Simulation summary

crystal	space group	method	result
olivine-type LiInSiO₄	-	r2SCAN shifted to the HSE06 gap	RI at 589 nm (along a) 1.75; refractive index along the b axis at 589 nm 1.74; n_c(589 nm) 1.74
SrSnO₃	C222₁, #20	r2SCAN shifted to the HSE06 gap	RI at 589 nm (along a) 1.90; refractive index along the b axis at 589 nm 1.90; n_c(589 nm) 1.94
LiTl₂PS₄	Fddd, #70	r2SCAN+rVV10 shifted to the HSE06 gap	RI at 589 nm (along a) 2.51; refractive index along the b axis at 589 nm 2.55; n_c(589 nm) 2.50
ZrCl₄	P2/c, #13	r2SCAN+rVV10 shifted to the HSE06 gap	refractive index n for 589 nm light polarised at 35° to the c axis 1.91; refractive index along the b axis at 589 nm 1.94; RI at 589 nm (vibration direction 54° from a) 2.01
Mg₃Hf₂TiN₆	C2/m, #12	r2SCAN shifted to the HSE06 gap	refractive index n for 589 nm light polarised at 34° to the c axis 2.74; RI at 589 nm (vibration direction 47° from a) 3.10; refractive index along the b axis at 589 nm 3.11
RbKGeS₃	C2/m, #12	r2SCAN+rVV10 shifted to the HSE06 gap	refractive index along the b axis at 589 nm 1.94; RI at 589 nm (vibration direction 9° from a) 2.05; refractive index at 589 nm nearly normal to the ab plane 2.06
Rb₂PbU₃S₈	R3m, #160	r2SCAN+rVV10 shifted to the HSE06 gap	ordinary refractive index at 589 nm 3.21; n_c(589 nm) 2.09
Ag₅GeO₄	P2₁/c, #14	r2SCAN shifted to the HSE06 gap	RI at 589 nm (vibration direction 20° from a) 2.92; refractive index along the b axis at 589 nm 3.14; refractive index n for 589 nm light polarised at 54° to the c axis 3.38
SrCuGaF₆	C2, #5	r2SCAN shifted to the HSE06 gap	RI at 589 nm (vibration direction 35° from a) 1.48; refractive index n for 589 nm light polarised at 32° to the c axis 1.51; refractive index along the b axis at 589 nm 1.52
Zn₃Mn₂Ta₆O₂₀	P1, #1	r2SCAN+U shifted to the HSE06 gap	RI at 589 nm (vibration direction 33° from a) 2.14; refractive index n for 589 nm light polarised at 21° to the c axis 2.16; n (λ = 589 nm, E at 26° to b) 2.24
BiCdSe2Br	Pnma	r2SCAN shifted to the HSE06 gap with spin–orbit coupling	RI at 589 nm (along a) 3.66; refractive index along the b axis at 589 nm 4.92; n_c(589 nm) 3.99
Rb₂NaCaBr₅	Cmc2₁, #36	r2SCAN+rVV10 shifted to the HSE06 gap	RI at 589 nm (along a) 1.72; refractive index along the b axis at 589 nm 1.72; n_c(589 nm) 1.71